According to PBEsol, Cd3ZnTeSSe2 [Pm] (1 + 1 superlattice) has a mean distance from Te to its 4 nearest neighbours of 2.710 Å.